Tl2ZrB2O6(0001) in R-3m / band alignment in G0W0 (on r2SCAN's bands) / G0W0 ionization potential: 6.38 eV / G0W0 electron affinity of the most stable surface: 0.89 eV
SbTeS2 in P1, (011) surface / band alignment in G0W0 (on r2SCAN's bands) (remark: a learned potential puts a cut that couldn't be used 0.09 J/m² lower) / G0W0 ionization potential: 5.56 eV / G0W0 electron affinity of the most stable surface: 4.34 eV
bismuth diselenide(001) in C2/m / band alignment in G0W0 (on r2SCAN's bands) / G0W0 ionization potential: 5.49 eV / G0W0 electron affinity of the most stable surface: 4.36 eV
Tl2Hf(BO3)2 in R-3m, (0001) surface / band alignment in G0W0 (on r2SCAN's bands) / G0W0 ionization potential: 6.43 eV / G0W0 electron affinity of the most stable surface: 0.87 eV
melilite-type CdBa2Ge2O7(001) / band alignment in G0W0 (on r2SCAN's bands) (remark: about 2.7 eV more on a face of like energy; a learned potential puts a cut that couldn't be used 0.10 J/m² lower) / G0W0 ionization potential: 5.23 eV / electron affinity χ at the G_0W_0 level: -0.24 eV / one-shot GW hole barrier ΔE_v from CdTe for the most stable surface: -1.07 eV / lower of the electron and hole barriers from CdTe (G0W0): -1.07 eV
bismuth tungstate(110) in Aea2 / band alignment in G0W0 (on r2SCAN's bands) (remark: a learned potential puts a cut that couldn't be used 0.11 J/m² lower) / G0W0 ionization potential: 7.04 eV / electron affinity χ at the G_0W_0 level: 3.61 eV / one-shot GW hole barrier ΔE_v from GaAs for the most stable surface: 1.31 eV / lower of the electron and hole barriers from GaAs (G0W0): 0.55 eV / G0W0 conduction band offset relative to GaAs for the most stable surface: 0.55 eV
MgBe2Se3 in Cmc21, (100) surface / band alignment in G0W0 (on r2SCAN's bands) / G0W0 ionization potential: 7.62 eV / G0W0 electron affinity of the most stable surface: 2.43 eV
tetradymite (Bi2Te2S) in R-3m, (0001)-oriented surface / band alignment in G0W0 (on r2SCAN's bands) / G0W0 ionization potential: 5.66 eV / G0W0 electron affinity of the most stable surface: 4.93 eV
TaSb3O8(010) in Pc / band alignment in G0W0 (on r2SCAN's bands) (remark: about 0.9 eV less on a face of like energy; a learned potential puts a cut that couldn't be used 0.23 J/m² lower) / G0W0 ionization potential: 8.15 eV / electron affinity χ at the G_0W_0 level: 4.08 eV / hole driving force for water oxidation (G0W0, pH 7): 2.90 eV
magnesium aluminum oxide Mg3Al14O24 in Cm, (001)-oriented surface / band alignment in G0W0 (on r2SCAN's bands) / G0W0 ionization potential: 8.90 eV / G0W0 electron affinity of the most stable surface: 0.86 eV